{"formula": "Rb2AgRhCl6", "case": "(10-10) film, about 12 Å thick (on the ordered crystal's own axes), with Cs for the outermost Rb", "xc": "hybrid DFT (HSE06)", "theoretical Eg (direct) [eV]": 3.046}
{"formula": "Mn2Ni9Sb", "sg": "P4/mmm", "xc": "DFT (r2SCAN)", "average DOS within approximately ±0.4 eV of the Fermi level [states/eV per atom]": 0.587, "spin polarisation near the Fermi level [%]": -28.28, "highest spin moment of any atom [μB]": 3.652}
{"formula": "orthorhombic Ag3 Ca1 Sr1(010)", "sg": "Cmcm", "case": "13.9 Å thick layer", "xc": "PBEsol+D3(BJ)", "average DOS within approximately ±0.2 eV of the Fermi level [states/eV per atom]": 0.558}
{"formula": "stibnite Sb2S3", "sg": "Pnma", "case": "vanadium-for-antimony substitution (3-fold site), substitution level 1/16", "xc": "r2SCAN+rVV10", "net spin magnetisation per cell [μB]": 2, "highest spin moment of any atom [μB]": 1.863}
{"formula": "tetragonal Au1 Ca2 Pd1", "sg": "P4/mmm", "xc": "optB88-vdW", "average DOS within approximately ±0.4 eV of the Fermi level [states/eV per atom]": 0.458}
{"formula": "monoclinic Ge2 In4 Sr3(010)", "sg": "C2/m", "case": "6.9 Å thick layer", "xc": "BEEF-vdW", "WF [eV]": 3.56}
{"formula": "cubic Br3 Ca3 P1", "sg": "Pm-3m", "xc": "DFT (r2SCAN)", "cell length a [angstrom]": 5.865}
{"formula": "Nb5Ir4Rh", "sg": "P4/mmm", "case": "(101) surface, 5.6 Å film", "xc": "hybrid DFT (HSE06)", "remark": "doubtful: it includes the strain energy of another functional's geometry", "surface formation energy [J/m^2]": 2.93}
{"formula": "YZr3C2S2", "sg": "P3m1", "case": "(11-20) surface, 6.9 Å film", "xc": "DFT (r2SCAN)", "WF [eV]": 3.06}
{"formula": "ilmenite-type NaMnCl3(0001)", "case": "12.3 Å thick layer", "xc": "r2SCAN+rVV10", "theoretical Eg [eV]": 3.33}
{"formula": "LiSnAs", "sg": "R-3m", "case": "(10-11) surface, 14.4 Å film", "xc": "HSE03", "theoretical Eg [eV]": 0.61}
{"formula": "FeSi-type RuGe", "case": "Cr_Ru, substitution level 1/16", "xc": "TASK", "remark": "doubtful: the moment doesn't fit the electron count, so bands are partly filled on this k-mesh", "theoretical occupied-unoccupied gap [eV]": 0.000}
{"formula": "orthorhombic Ni5 P1 Pt6", "sg": "Immm", "xc": "DFT-PBEsol", "bulk modulus B [GPa]": 245}
{"formula": "orthorhombic Co2 Y2 Zr1(100)", "sg": "Immm", "case": "3.8 Å thick layer", "xc": "DFT (r2SCAN)", "WF [eV]": 2.86}
{"formula": "tetragonal Fe1 Hf4 Pt1", "sg": "P4/mcc", "case": "Al_Fe, substitution level 1/4", "xc": "DFT-PBEsol", "substitution energy E_sub [eV]": 0.49}
{"formula": "PdAu2Al6", "sg": "Immm", "case": "(100) surface, 8.5 Å film", "xc": "hybrid DFT (HSE06)", "remark": "doubtful: it includes the strain energy of another functional's geometry", "surface formation energy [J/m^2]": 1.36}
{"formula": "trigonal C1 Nb2", "sg": "P-3m1", "case": "Cu_Nb, substitution level 1/18", "xc": "hybrid DFT (HSE06)", "average DOS within approximately ±0.4 eV of the Fermi level [states/eV per atom]": 0.278}
{"formula": "U3O8", "sg": "P-62m", "case": "(10-10) surface, 17.6 Å film", "xc": "DFT-PBEsol", "remark": "doubtful", "WF [eV]": 3.62}
{"formula": "IrCo4Al5", "sg": "Cmmm", "case": "neutral Al vacancy (next to 4 Co and 4 Ir), 40-atom cell, from the pure elements", "xc": "PET-OMat-S (machine-learned potential)", "formation energy E_f [eV]": 2.55}
{"formula": "BaAu2GeTe4", "sg": "I222", "case": "Al substituting for Ge, 1 in 4", "xc": "DFT (r2SCAN)", "substitution energy E_sub [eV]": -1.00}
{"formula": "Pd5AuIn3", "sg": "P63/mcm", "case": "Zn substituting for Pd (14-fold site), 1 in 20", "xc": "hybrid DFT (HSE06)", "substitution energy E_sub [eV]": 0.19}
{"formula": "rhombohedral Cr4 Se8 Sn1", "sg": "R-3m", "case": "V_Cr^{×} (site 1 of 2), supercell of 26 atoms", "xc": "hybrid DFT (HSE06)", "net spin magnetisation per cell [μB]": 17.75, "highest spin moment of any atom [μB]": 3.075}
{"formula": "cubic Gd1 In1 Pd2", "sg": "Fm-3m", "case": "Y_Gd, substitution level 1/8", "xc": "DFT (r2SCAN)", "substitution energy E_sub [eV]": -0.27}
{"formula": "rhombohedral Ni3C", "case": "Ta_Ni, 4.17% Ta doping", "xc": "BLYP", "average DOS within approximately ±0.4 eV of the Fermi level [states/eV per atom]": 0.586}
{"formula": "chalcopyrite BeSiAs2", "xc": "hybrid DFT (HSE06)", "theoretical Eg [eV]": 1.65}
{"formula": "tetragonal N4 Sc1 Zr4(001)", "sg": "I4/m", "case": "6.8 Å thick layer", "xc": "r2SCAN+SOC", "WF [eV]": 2.41}
{"formula": "BaPbOsO6", "sg": "P312", "xc": "hybrid DFT (HSE06)", "theoretical largest Eg near the Fermi energy [eV]": 1.052, "theoretical occupied-unoccupied gap [eV]": 1.052}
{"formula": "cubic ordered FeGa0.5Al0.5", "sg": "Pm-3m", "case": "V_Al^{×} (site 2 of 2), relative to the pure elements, supercell of 32 atoms", "xc": "rMS-RPBEl", "remark": "doubtful: it includes the strain energy of another functional's geometry", "formation energy E_f [eV]": 1.06}
{"formula": "tetragonal Ca2 Sr1 Zn2", "sg": "P4/mbm", "case": "Cd_Ca, 25% Cd doping", "xc": "v2-sregTM", "average DOS within approximately ±0.4 eV of the Fermi level [states/eV per atom]": 0.728}
{"formula": "tetragonal Au2 In1 Ni1", "sg": "P4/mmm", "case": "In_Ni^{×}, relative to the pure elements, supercell of 32 atoms", "xc": "SevenNet-l3i5 (machine-learned potential)", "formation energy E_f [eV]": 0.45}
{"formula": "orthorhombic ordered Ta0.5Nb0.5N", "sg": "Imm2", "xc": "SevenNet-l3i5 (machine-learned potential)", "Hill-averaged shear modulus GH [GPa]": 152.2, "E_VRH [GPa]": 387.0, "VRH Poisson's ratio": 0.272, "vL (polycrystal) [km/s]": 6.527, "transverse elastic wave velocity in the polycrystal [km/s]": 3.655, "Debye temperature ΘD from the average sound velocity [K]": 544.6}
{"formula": "Ba2GaAsO", "sg": "P-1", "case": "neutral Ga interstitial, 30-atom cell", "xc": "hybrid DFT (HSE06)", "theoretical largest Eg near the Fermi energy [eV]": 0.488, "theoretical occupied-unoccupied gap [eV]": 0.000}